Simulation summary

We ran PBE on RbInO2 in I-42d and found that its volume is 20 Å³ per atom. When Eu3Au2Zn2Sb4 in P-3m1 is calculated with r²SCAN+rVV10, the volume is 26 Å³ per atom.